Calculated properties

compound; case; theory; remark; result
F occupying the oxygen site in amorphous 2:1:1 In-Ga-Zn oxide; threefold O site in the pristine host, with Ga at 1.79 Å, Zn at 1.93 Å and In at 2.08 Å; HSE06; "a learned potential made the glass; not checked against measurements; one site in one model"; "reaction energy E_r for occupying the vacant O site from ½F2 (charge state going from 0 to +1, electron chemical potential at the CBM, negative if downhill) -4.62 eV; reaction energy E_r for occupying the vacant O site from ½F2 (charge state going from +2 to +1, electron chemical potential at the CBM, negative if downhill) -4.92 eV"
F on O's site in amorphous In-Ga oxide (In:Ga = 1:5); at an O site originally bonded to Ga at 1.85 Å, Ga at 1.86 Å, In at 2.18 Å; HSE06 (relaxed in HSE06); "a learned potential made the glass; not checked against measurements; one site in one model"; "reaction energy E_r for occupying the vacant O site from ½F2 (charge state going from 0 to +1, electron chemical potential at the CBM, negative if downhill) -3.86 eV; reaction energy E_r for occupying the vacant O site from ½F2 (charge state going from +2 to +1, electron chemical potential at the CBM, negative if downhill) -5.69 eV"
N on O's site in amorphous InGaZnO4; at an O site originally bonded to Ga at 1.91 Å, In at 2.14 Å, In at 2.26 Å, In at 2.33 Å; HSE06 (relaxed in HSE06); "a learned potential made the glass; not checked against measurements, and a related check on crystals missed; one site in one model"; "reaction energy E_r for occupying the vacant O site from ½N2 (charge state going from 0 to -1, electron chemical potential at the CBM, negative if downhill) -0.13 eV; reaction energy E_r for occupying the vacant O site from ½N2 (charge state going from +2 to -1, electron chemical potential at the CBM, negative if downhill) 0.00 eV"
F occupying the oxygen site in amorphous 3:1:2 In-Ga-Zn oxide; site average; HISS; "a learned potential made the glass; not checked against measurements; the sites that gave a value needn't be typical"; "reaction energy E_r for occupying the vacant O site from ½F2 (charge state going from 0 to +1, electron chemical potential at the CBM, negative if downhill) -4.46 eV; reaction energy E_r for occupying the vacant O site from ½F2 (charge state going from +2 to +1, electron chemical potential at the CBM, negative if downhill) -4.97 eV"